DFT results

* Ir(111)-(2×2) with 0.25 ML of O in fcc sites, surface Ir atom (bonded to 9 Ir, and to Cl of the adsorbate; 1.2 Å below the adsorbate-free surface's top heavy atom) beside intact adsorbed GeCl4, coverage 0.98 per nm²: PBEsol ΔSCF on r2SCAN+rVV10 geometries (remark: its lab check passed, but had no case like this; at best metastable, as a reacted form is lower) Ir 4f7/2 core-level binding energy (CLBE, Fermi-level reference, aligned to one measured peak) 60.50 eV, Ir 4f7/2 binding energy shift relative to the substrate peak -0.31 eV
* a-GaZnO (Ga:Zn = 5:1), O atom (bonded to 1 Ga and 2 Zn; 2.79 Å from the defect) at an O vacancy holding one H (charge -1; as H on metal; the missing O was bonded to 3 Ga; nearest metals Ga at 1.6 Å, Ga at 2.1 Å, Ga at 2.2 Å, Zn at 3.2 Å and Ga at 3.6 Å): HSE06 on r2SCAN geometries (remark: such values missed their lab check; a learned potential made the glass; metals trap two of the electrons) ¹⁷O quadrupolar coupling constant C_Q 5.10 MHz
* clean W(110), C atom (in C4H10O2P; bonded to 2 H and 2 C; one of 2 alike) of reacted BuPO3H2 (split into C4H10O2P (on W) and OH (on W)), coverage 0.67 per nm²: PBEsol ΔSCF on r2SCAN+rVV10 geometries (remark: not checked against measurements; other products may be lower) core-level C 1s binding-energy shift (relative to C bonded to 2 H and 2 C in gaseous BuPO3H2, a mean over 2 such atoms, after adding the adsorbate-free surface's work function) -1.35 eV
* bare bixbyite Y2O3(111), C atom (in C5HF6O2; bonded to H and 2 C) of reacted hexafluoroacetylacetone (enol) (split into C5HF6O2 (on Y) and H (on O)), coverage 0.52 per nm²: PBEsol ΔSCF on r2SCAN+rVV10 geometries (remark: not checked against measurements; other products may be lower; less sure, as electrons probably drifted into a level that the hole pulls down) C 1s BE shift from C bonded to H and 2 C in Hhfac vapor -1.51 eV
* zinc blende SiGe, substitutional technetium on the silicon site (TcSi), an ordered alloy, charge 0, spin 1/2, about D2d symmetry, nucleus: Si with 4 Ge at 2.40 to 2.41 Å, 3.93 Å from the atom with the most spin, mean of 4 alike: HSE06 integrated spin magnetization in the atom's Voronoi volume 0.016 electrons, spin-up minus spin-down s occupation in the atom's PAW sphere 0.003 electrons, integrated p spin density inside the atomic PAW sphere 0.007 electrons
* CH3CH(CH2)CH3* → CH3C(CH2)CH3* + H* step on the (001) face of Al/Cu-terminated η2-CuAl, indexed with b < c < a: harmonic transition-state theory on rev-vdW-DF2 (remark: this method missed its lab check on barriers; the barrier may be too low, as DFT didn't follow the whole path) log10(k_f/s⁻¹) at 200 °C 3.7, log10(k_f/s⁻¹) at 300 °C 5.4, log10(k_f/s⁻¹) at 400 °C 6.5, log10 of the reverse rate constant in s⁻¹ at 300 °C, per site at unit coverages 7.1
* an N dangling bond (backed by two Si) with Se in place of the N near the interface of Si3N4 on the polar faces of Al0.25Ga0.75N, 3.3 Å into the amorphous Si3N4 from interface 1, the metal face, (0001), of Al0.25Ga0.75N against Si3N4: r2SCAN (remark: one site in one model; one charge is only metastable; the glass itself may hold the carrier; includes a wider rearrangement of the stack; the same calculation in HSE06 missed its lab check) thermodynamic charge transition level ε(0/-1) referenced to the Al0.25Ga0.75N valence band maximum 3.23 eV, thermodynamic charge transition level ε(0/-2) referenced to the Al0.25Ga0.75N valence band maximum 3.20 eV, thermodynamic charge transition level ε(-1/-2) referenced to the Al0.25Ga0.75N valence band maximum 3.18 eV
* Co(tmeda)Cl2 adsorbed on Si-terminated CoSi2(111) precovered with 6.1 Co per nm², 1.49 nm² cell, tmeda: tetramethylethylenediamine: rev-vdW-DF2 (remark: an adsorbed state may be short-lived) shortest Co–Si bond length between adsorbate and surface 2.36 Å, shortest adsorbate-surface Co-Co bond length 2.57 Å, shortest Cl–Co bond length between adsorbate and surface 2.23 Å, shortest Cl–Si bond length between adsorbate and surface 2.72 Å, max. Co-N bond length (adsorbate) 2.27 Å, max. C-N bond length (adsorbate) 1.48 Å
* amorphous In-Ga-Zn oxide (In:Ga:Zn = 5:1:6), Zn atom (bonded to 4 O; 3.76 Å from the defect) at an O vacancy holding one H (charge -1; as H on metal; the missing O was bonded to 2 In and 2 Zn; nearest metals Zn at 1.8 Å, In at 1.9 Å, In at 1.9 Å, Zn at 2.5 Å and Zn at 3.1 Å): LAK on r2SCAN geometries (remark: such values missed their lab check; a learned potential made the glass; the structure isn't a minimum in HSE06; metals trap two of the electrons, and in HSE06 such forms are almost never as stable as charge +1) ⁶⁷Zn C_Q 21.1 MHz
* (101) surface of α-cristobalite SiO2 with 4.9 Q³ silanols per nm², reaction Zr-O-H* + GaMe3 → Zr-O-GaMe2* + CH4 (next cycle's ligand exchange; following O-H* + ZrCl4 → O-ZrCl3* + HCl and then O-ZrCl3* + H2O → O-ZrCl2(OH)* + HCl and then O-ZrCl2(OH)* + H2O → O-ZrCl(OH)2* + HCl and then O-ZrCl(OH)2* + H2O → O-Zr(OH)3* + HCl; the grafted Zr is bonded to one O and one OH of the surface), 1.63 nm² cell: r2SCAN+rVV10 d(Ga–O) of the new bond in the product 1.88 Å
* the reaction CH2CHCH2* → CH2CCH2* + H* on Pt(111): RPBE//rev-vdW-DF2 E_a from the adsorbed reactant 0.89 eV
* rutile GeO2 (No. 136), substitutional palladium on the germanium site (PdGe), charge 0, atom: Ge with 6 O at 1.86 to 1.92 Å, 2.9 Å from the defect: PBEsol ΔSCF on r2SCAN geometries (remark: such values missed their lab check) Ge 2p core-electron binding energy shift (ΔCEBE) relative to the pristine lattice -0.16 eV
* clean Ru(0001), Si atom (in Cl3Si; bonded to 3 Cl, and to Ru of the surface) of the adsorbed product of the step SiCl4 → SiCl3* + Cl*, coverage 0.99 per nm²: r2SCAN ΔSCF on r2SCAN+rVV10 geometries (remark: its lab check passed, but had no case like this; the product may have lower forms) Si 2p3/2 core-level binding energy (CLBE, Fermi-level reference, aligned to one measured peak) 101.38 eV
* amorphous SiOC (9 at.% C, no H, modeled as Si42C10O64), reaction Si-C + HCl → Si-Cl + H-C of one molecule with one Si-C bond, at one 1.97 Å bond picked for a low transition state, with the attacked Si bonded to 2 O and 2 C, and the leaving C to 4 Si at angles of 84°, 104° and 129° to the bond: r2SCAN+rVV10 (remark: this method missed its lab check on reaction energies; the glass is a bond-switching model) energy change on reaction, starting from the free gas and the gas-free glass (negative when favoured) 0.26 eV
* the reaction AlCl3* → AlCl2* + Cl* on Al/Sc-terminated Al3Sc(111) precovered with 2.5 Me-amd per nm², 2.03 nm² cell, Me-amd: N,N'-dimethylacetamidinate: rev-vdW-DF2 (remark: this method missed its lab check on clean surfaces' barriers; the saddle has no imaginary mode on a rigid slab; the layer rearranges into a higher form than its reference, and a lower one may exist) E_TS relative to the gas-phase reactant -1.39 eV
* A-type La2O3, substitutional germanium on the lanthanum site next to substitutional aluminum on the lanthanum site (GeLa–AlLa), charge 0, spin 1/2, about C1 symmetry, nucleus: Al with 4 O at 1.77 to 1.86 Å, part of the defect, 3.21 Å from the atom with the most spin: PBEsol on HSE06 geometries (remark: this charge is never the stable one; the isotropic part lacks core polarization) isotropic ²⁷Al HFCC 9.55 MHz, ²⁷Al dipolar hyperfine coupling b (A_∥ = a_iso + 2b) 1.52 MHz